When the reaction 13/2 [Al(N(CH3)2)3]2(g) + 12 Ti(CH3)Cl3(g) → Ti3Al(s) + 12 Al(N(CH3)2)2(CH3)(g) + 9 TiCl4(g) + 15 CH3NCH2(g) + 15/2 H2(g) is calculated with optB88-vdW//rev-vdW-DF2 (remark: this method missed its lab check, putting depositions too far uphill), the reaction energy without zero-point or thermal corrections is 33.59 eV, the Gibbs reaction energy at 200 °C, all gases at 1 bar each is 11.00 eV, the Gibbs reaction energy at 300 °C, all gases at 1 bar each is 6.90 eV and the Gibbs reaction energy at 400 °C, all gases at 1 bar each is 2.82 eV.

When subsurface interstitial F under the Rh(100) surface (the most weakly bound atom of an adsorbed layer of 10.4 F atoms/nm² (6 per cell), with the others left on the surface, most stable site up to 2.15 Å deep) is calculated with rev-vdW-DF2 (remark: this method missed its lab check on pure metals; metastable, as a structure with another adatom moved lies lower), the ΔE vs. F(ads) is 2.67 eV.

We ran r2SCAN-D4//ωB97X-D3(BJ) on the gas-phase EI fragmentation TaF4(NiPr2) + e⁻ → [NiPr2]⁺ (rearrangement ion) + TaF4 + 2e⁻ (remark: not checked against measurements) and found that its minimum energy thermochemically required for the reaction at 0 K is 8.39 eV.

When a Si dangling bond (backed by two Si and one Ge, a centre of the Pb family) near the interface of SiO2 on Si0.5Ge0.5(001) pseudomorphic to Si (0.9 Å into the Si0.5Ge0.5 from interface 1, total charge 0, reaction: Si• + HCl → Si-Cl + H) is calculated with RPBE (remark: one path at one site in one model; the released atom ends up bonded, not free; not checked against measurements), the energy of the reaction-path starting point relative to the neutral dangling bond and HCl at infinite separation is 1.09 eV.

We ran ωB97X-D3(BJ) on gaseous MoCl5(hmds)⁻ (doublet, anion of: (bis(trimethylsilyl)amido)pentachloromolybdenum) and found that its zero-point vibrational energy is 6.530 eV.

We ran DD-PBE0 on interstitial H in amorphous In-Sn-Zn oxide (In:Sn:Zn = 3:1:2) (mean over sites) (remark: a learned potential made the glass; not checked against measurements; only 6 of 18 sites gave a value; in r2SCAN it would probably ionise first at some sites; a larger cell would probably lower r2SCAN's barrier at most sites) and found that its Ea,min of the single hop from H on metal to hydroxyl, q = -1 is 0.86 eV.

When the etch step (*O)HfF3 + H2O(g) → *OH + HfF3(OH)(g) (H2O breaking the last Hf-O back bond; once the site has reacted with 2 HF; Hf in place of the reacting Si atom; the site also has a dative bond to *OH) on hydroxylated α-cristobalite SiO2(101) (4.9 OH/nm², single silanols) (1.63 nm² surface cell) is calculated with r2SCAN+rVV10 (remark: the reference surface relaxed to a lower form), the post-reaction outward dipole of the simulation cell minus that of the pre-reaction surface (any gas-phase product excluded) is 0.37 e Å.

When an ordered monolayer of the alcohol C12H26O (R-OH → RO* + H*, R = dodecyl, H* on a surface anion) on clean β-Ga2O3(010) (coverage 2.91 molecules nm⁻², 2 per surface cell) is calculated with rev-vdW-DF2 (remark: this kind of calculation missed its lab check; such tilts were far too large), the average angle between the molecular tails and the surface normal is 59.5 deg.

When Mg on In's site next to Zn on In's site in bixbyite In2O3 [Ia-3] (charge -1, spin 1/2, on the In site with 6 O at a mean 2.18 Å and the In site with 6 O at a mean 2.19 Å, about C1 symmetry, nucleus: O with 2 In at 2.17 to 2.26 Å and 1 Mg at 2.18 Å, with the most spin) is calculated with r2SCAN on HSE06 geometries (remark: this charge is never the stable one; in a test radical the isotropic part was over 25% off the all-electron value), the a_iso(¹⁷O) is -93.2 MHz and the anisotropic ¹⁷O hyperfine coupling constant b (A∥ = a + 2b) is -115 MHz.

When Al–ligand bond cleavage in adsorbed Al(CH3CH(CH2)CH3)3Cl yielding surface-bound Al(CH3CH(CH2)CH3)2Cl and CH3CH(CH2)CH3 fragments on Al-terminated NiAl(100) is calculated with RPBE//rev-vdW-DF2, the reaction barrier measured from the adsorbed reactant is 0.15 eV.

We ran DD-PBE0 on HSE06 geometries on a Mn–vacancy defect pair (Mn_Ga–V_Ga) in gallium nitride (GaN) (+2 charge state, S = 5/2, symmetry close to Cs) (remark: a state with opposed spins is lower; the ground state is unsure) and found that its summed spin population Σρ(Ga) is 0.08 electrons, its summed spin population Σρ(Mn) is 2.06 electrons and its summed spin population Σρ(N) is 2.86 electrons.

We ran r2SCAN+rVV10//rev-vdW-DF2 on the reaction SiF* → F* + Si* on Si-terminated NbSi2(10-12) precovered with 13.7 Si per nm² (surface cell area 1.53 nm²) (remark: the same calculation in rev-vdW-DF2 missed its lab check on clean surfaces' barriers; the surface itself rearranges; the layer has a lower arrangement that the search missed) and found that its reaction barrier measured from the adsorbed reactant is 0.64 eV and its reverse barrier height, Eb,rev, from products at infinite separation on the surface is 1.00 eV.

When an O atom (bonded to 4 In; 2.12 Å from the defect) at an O vacancy holding two H (charge +2; as one H on metal and a hydroxyl; the missing O was bonded to 3 In and 1 Zn; nearest metals In at 2.1 Å, In at 2.1 Å, In at 2.6 Å, Zn at 2.9 Å and In at 3.2 Å) in amorphous InZnO_x (In/Zn = 2/1) is calculated with HSE06 on r2SCAN geometries (remark: such values missed their lab check; a learned potential made the glass), the ¹⁷O quadrupole coupling C_Q (eQV_zz/h) is 3.16 MHz.

When the band of the bend of SiH bonded to Ge and two Si (mixed with the bend of SiH bonded to three Si; 2 modes per cell) at the reacting site after the step SiHCl3(g) → SiHCl2* + Cl* (at two bonded surface atoms (bare Ge and bare Ge)) on otherwise H-covered Si(110) (1.3 nm² cell) is calculated with r2SCAN+rVV10 (remark: the product may have lower forms), the harmonic vibrational frequency of the band's lowest mode is 617 cm-1 and the ν̃_harm of the band's highest-wavenumber component is 631 cm-1.

When an In–H defect pair (In_Hf–H_i) in monoclinic hafnium oxide [P21/c] (most favourable atomic arrangement for each defect charge) is calculated with DD-r2SCAN (remark: the pair may not be bound; not checked against measurements), the trap level Et − Ev (2−/0) is 4.84 eV, the d(ET − EV)/dp, 0/-2 level is 19 meV/GPa and the pressure dependence of the (0/-2) level depth below EC, d(EC − ET)/dP is -11 meV/GPa.

We ran r²SCAN on V_C near the SiO2/4H-SiC(1-100) interface (on the 4H-SiC side, 1.2 Å from interface 2, site with 4 Si nearest neighbors) (remark: one site in one model; a metastable level in HSE06; not converged with the cell's size; the same calculation in HSE06 missed its lab check) and found that its +2/+1 trap level above the valence band edge of 4H-SiC is 1.02 eV.

When crystalline GaAs (F-43m) containing 6.25 Zr_Ga impurities per hundred Ga sites (1.4×10²¹ cm⁻³) (neutral dopants arranged periodically, fixed undoped r2SCAN cell, without spin-orbit interaction) is calculated with r²SCAN (remark: not checked against measurements), the band center of the lowest minority-spin Zr d-derived CB state above the valence-band maximum is 2.14 eV, the bottom of the lowest minority-spin Zr d level in the conduction band, above the valence band edge is 1.63 eV, the upper edge of the lowest minority-spin Zr d band in the conduction band, above the VBM is 2.89 eV, the occupation of the lowest minority-spin Zr d level in the conduction band is 0.0 % and the zirconium share of the lowest minority-spin Zr d band in the conduction band is 42 %.

We ran r²SCAN on an O atom (bonded to 1 Ga and 2 Zn; 3.78 Å from the defect) at interstitial H (charge -1; as a hydroxyl; nearest metals Ga at 2.4 Å, Zn at 2.4 Å, Zn at 2.5 Å, Ga at 3.0 Å and Ga at 3.4 Å) in amorphous GaZnO_x (Ga/Zn = 2/1) (remark: such values missed their lab check; a learned potential made the glass; metals trap two of the electrons; includes a lasting rearrangement of the glass) and found that its ¹⁷O quadrupole coupling C_Q (eQV_zz/h) is 4.48 MHz and its electric-field-gradient (EFG) asymmetry η is 0.61.

We ran HISS on O-site C with added H close to the a-SiO2/a-InGaZnO4 interface (4.0 Å deep in a-InGaZnO4, measured from interface 1) (remark: one site in one model; includes a wider rearrangement of the stack; an unsure charge correction; the passivant doesn't stay bonded at the defect; not checked against measurements) and found that its energy gain on capture of a free H atom (positive if bound), Fermi level at the a-InGaZnO4 valence band maximum is 6.16 eV and its binding energy with respect to atomic H (positive = exothermic binding) at EF = EV + Eg/2 of amorphous InGaZnO4 is 4.38 eV.

We ran GGA-PBEsol on the band of the antisymmetric stretch of H bonded to Mo and Si (mixed with the symmetric stretch of H bonded to Mo and Si; 2 modes per cell) at the reacting site after the step SiH3(NiPr2) → SiH3* + NiPr2* on bare molybdenum (110) substrate (cell area 1.1 nm²) (remark: such values missed their lab check in r2SCAN+rVV10; the product may have lower forms) and found that its harmonic vibrational frequency (intensity-weighted average) is 918 cm-1.

We ran PBEsol on r2SCAN+rVV10 geometries on the short-circuited Fe/BaTiO3/Fe heterostructure (tetragonal P4mm film, all layers (001)-oriented) (16 cation planes thick, ending in TiO2 below and BaO above, bcc Fe strained to fit the film, abrupt single-domain model, polarized away from the top interface, reached by spontaneous reversal from the opposite polarity) (remark: not checked against measurements; carriers spilled into the film in r2SCAN+rVV10, so barriers and fields reflect a pinned band edge, not the interface) and found that its out-of-plane E-field in the film (negative if depolarizing) is -0.2 MV/cm.

When Ti-site Pt (Pt_Ti) in rutile titanium dioxide [P42/mnm] (charge +1, spin 1/2, about C1 symmetry, nucleus: O with 1 Pt at 1.90 Å and 2 Ti at 2.12 to 2.15 Å, with the most spin) is calculated with HSE, the ¹⁷O HFC principal value Aii (lowest in magnitude) is 40.0 MHz, the intermediate-magnitude principal value of the ¹⁷O hyperfine tensor is 42.7 MHz, the largest-magnitude principal value of the ¹⁷O hyperfine tensor is -211 MHz and the core-polarization contribution to the ¹⁷O isotropic hyperfine coupling constant is 73.7 MHz.

When a Ga–Si defect pair (Ga_Hf–Si_Hf) in ordered Hf0.5Zr0.5O2 [Pc] (polar orthorhombic phase, Hf and Zr in alternate (001) planes, charge -1, C1 symmetry, local vibrational mode: the highest of 3, mainly a stretch of O-Si) is calculated with RPBE at r2SCAN's lattice (remark: its lab check passed, but had no case like this), the harmonic vibrational wavenumber is 880 cm-1.

When a vacancy of Ga next to interstitial H in zinc-blende GaP [F-43m] (charge -1, spin 1/2, about Cs symmetry, nucleus: H with 1 P at 1.42 Å, part of the defect, 2.98 Å from the atom with the most spin) is calculated with HSE, the isotropic hyperfine constant a of the ¹H nucleus is 0.95 MHz, the T(¹H) (A∥ = A_iso + 2T) is 2.49 MHz and the net spin within the atom's Voronoi cell is 0.020 electrons.

We ran HSE on a Ca–vacancy defect pair (Ca_Al–V_O) in alpha-alumina [R-3c] (most favourable atomic arrangement for each defect charge) (remark: not checked against measurements) and found that its trap level Et − Ev (0/+) is 4.02 eV, its d(ET − EV)/dp, +1/0 level is -4 meV/GPa and its pressure dependence of the (+1/0) level depth below EC, d(EC − ET)/dP is 56 meV/GPa.

When an H atom (of a hydroxyl; nearest O at 0.983 and 1.90 Å; its O has Ga at 1.94 Å (which has 5 O), In at 2.26 Å (4 O), In at 2.50 Å (6 O)) at interstitial H (charge -1; as a hydroxyl; nearest metals Ga at 2.5 Å, In at 2.7 Å, In at 2.8 Å, In at 3.0 Å and In at 3.1 Å) in amorphous InGaO_x (In/Ga = 2/1) is calculated with r²SCAN (remark: such values missed their lab check, which had only other elements; a learned potential made the glass; it may ionize in a larger cell; metals trap two of the electrons, and in HSE06 such forms are almost never as stable as charge +1; includes a lasting rearrangement of the glass), the nuclear quadrupole coupling constant C_Q of ²H is 0.238 MHz and the electric-field-gradient (EFG) asymmetry η is 0.02.

When Fe cluster with 4 atoms on Pt(111) (most stable isomer not lying flat on the surface) is calculated with r2SCAN+rVV10, the shortest intracluster Fe–Fe distance is 2.34 angstrom, the nearest-neighbour distance to surface Pt is 2.49 angstrom, the overall charge state of the cluster from Bader charge analysis is 1.77 e, the net spin magnetization of the cluster by Hirshfeld partitioning is 13.1 μB and the E_adh, frozen free-cluster reference (positive = bound) is 10.07 eV.

When the product-side complex along the gas-phase abstraction path from Hf(CH3O)4 + OH to Hf(CH3O)3(HCHO) + H2O (doublet spin state) is calculated with ωB97X-D3(BJ), the ΔS with respect to the free reactants at 298 K and 1 bar is -134.3 J/(mol K), the Hf···O separation in the additional bonding contact between the reactants is 2.39 angstrom, the MBO of the extra Hf–O bond between the two reactants is 0.33, the Hirshfeld group charge Q of the atoms originating from the first reactant is 0.03 e and the Nα − Nβ on the first reactant fragment is 0.97.

When the band of the N-C stretch of CH3 bonded to N (mixed with the C-C stretch of CH3 bonded to C; the lower in wavenumber of 2 such; one mode per cell) at the reacting site before the step N-Hf(NH2)(NEtMe)2* + NH3 → N-Hf(NH2)2(NEtMe)* + HNEtMe (earlier: Hf(NEtMe)4 binds at N-H and loses NEtMe as HNEtMe, then NH3 replaces the grafted group's NEtMe with NH2, releasing HNEtMe) on (0001)-oriented β-Si3N4 with 6.0 NH2 and 6.0 NH surface species per nm² (cell area 1.5 nm²) is calculated with r2SCAN+rVV10 (remark: not checked against measurements), the IR intensity per cell from the dynamic dipole normal to the surface is 2.5 km/mol.

When aqueous [Ag(C5H7O2)(OH)]⁻ (linear, singlet, ligand bound by 1 C; ligand, in any protonation state: acetylacetonate) is calculated with B3LYP-D4/C-PCM with 12 explicit outer waters, the Ag–C(ligand) distance (mean) is 2.215 angstrom, the Ag–O(H) bond length (avg.) is 2.139 angstrom, the H-bond count with outer waters (solute as donor) is 1 and the number of hydrogen bonds accepted from outer-sphere water molecules is 5.

When Ga-site Hf (Hf_Ga) in ordered Ga0.25Al0.75P [P-43m] (chemically ordered alloy) is calculated with DD-RSH-CAM (remark: spin-orbit coupling matters here, and is left out; less sure for a partly filled d or f shell; this method missed its lab check), the trap level Et − Ev (0/+) is 2.05 eV and the trap depth Ec − Et (0/+) is 0.41 eV.

When the reaction Zn-O + H2 → Zn-H + H-O of one molecule with one Zn-O bond in non-crystalline ZnSnO3 (3 typical bonds, averaged) is calculated with r2SCAN+rVV10 (remark: barely checked against measurements; a learned potential made the glass; probably about 0.2 eV too low, to judge by coupled cluster on molecules; the search is unsure in glasses with a metal; reducing the cations instead may be far more favourable; at some sites the attacked bond doesn't fully break; a higher saddle may lie on the way; at some sites a higher saddle may lie on the way; at some sites the energy may include a settling of the glass), the transition-state energy relative to the gas-phase molecule and pristine glass is 1.69 eV.